| crystal | symmetry | case | method | computed bandgap [eV] |
|---|---|---|---|---|
| WMo2 | Fmmm, No. 69 | (1 0 0) slab, 7.8 Å thick layer | PBE | 0.00 |